First-principles data

When Ce2N2Te [P-3m1] is calculated with PBEsol, the lowest ω_opt(Γ) (< 0 if imaginary) is 100.1 1/cm.
We ran r²SCAN on Hg2Zn3S3Te2 [R3m] (on the lattice of Cd2Zn3S3Te2) and found that its lowest ω_opt(Γ) (< 0 if imaginary) is 16.17 1/cm.
We ran SevenNet-0 (machine-learned potential) on Hg₃SSeTe [Cm, no. 8] (with the lattice vectors of Cd₃SSeTe) and found that its lowest ω_opt(Γ) (< 0 if imaginary) is 16.82 1/cm.
We ran HSE06 on MgGeP2 [I-42d] (at 1.5 GPa) and found that its lowest ω_opt(Γ) (< 0 if imaginary) is 111.4 1/cm.
We ran MACE-MPA-0 (machine-learned potential) on hexagonal InFeO₃ [P6₃/mmc, no. 194] (under 6 GPa pressure) (remark: not the ground state) and found that its lowest ω_opt(Γ) (< 0 if imaginary) is 75.17 1/cm.
When PtPd₆Au [Fm3̄m, no. 225] is calculated with PBEsol, the lowest ω_opt(Γ) (< 0 if imaginary) is 88.32 1/cm, the electron-phonon coupling parameter is 0.294 and the electronic mean free path at T = 300 K is 7.857 nm.
When SNF [P4̄2₁c, no. 114] is calculated with PET-MAD-S 1.6+D3(BJ) (machine-learned potential), the lowest ω_opt(Γ) (< 0 if imaginary) is 53.19 1/cm.
When TaPt2 [Immm] is calculated with PBEsol, the lowest ω_opt(Γ) (< 0 if imaginary) is 109.6 1/cm, the electron-phonon coupling parameter is 0.404 and the electronic mean free path at T = 300 K is 9.143 nm.
We ran PET-OMat-S (machine-learned potential) on BaCu2O2 [I41/amd] (+3% shear strain between [100] and [001]) and found that its lowest ω_opt(Γ) (< 0 if imaginary) is 46.63 1/cm.
When ZrNiCuSi2 [I-4m2] (+2.4% uniaxial strain along [100]) is calculated with PBEsol, the lowest ω_opt(Γ) (< 0 if imaginary) is 154.4 1/cm.
When BaSbAsO₆ [P312, no. 149] (under 16 GPa pressure) is calculated with LDA, the lowest ω_opt(Γ) (< 0 if imaginary) is 90.79 1/cm.
When Rb2TlInO4 [P2/m] is calculated with PBEsol, the lowest ω_opt(Γ) (< 0 if imaginary) is 72.59 1/cm, the ⟨ε_∞⟩ is 4.672 and the directionally averaged long-wavelength refractive index is 2.162.
When ordered In₀.₂₅Ga₀.₇₅P₀.₂₅Sb₀.₇₅ [P3m1, no. 156] (-3% [11̄00] uniaxial strain) is calculated with PET-OMAD-S (machine-learned potential), the lowest ω_opt(Γ) (< 0 if imaginary) is 27.91 1/cm.
When V₃Cr₂W₇ [Immm, no. 71] is calculated with PET-OMAD-S (machine-learned potential), the lowest ω_opt(Γ) (< 0 if imaginary) is 118.4 1/cm.
We ran r²SCAN on SnSiC [P3̄m1, no. 164] and found that its lowest ω_opt(Γ) (< 0 if imaginary) is 76.71 1/cm.
We ran r²SCAN on In3Ga3As2P4 [Pmm2] and found that its lowest ω_opt(Γ) (< 0 if imaginary) is 47.61 1/cm, its mean κ_lat (T = 300 K) is 21.06 W/m·K and its κ_l,avg (300 K, no isotope scattering) is 21.29 W/m·K.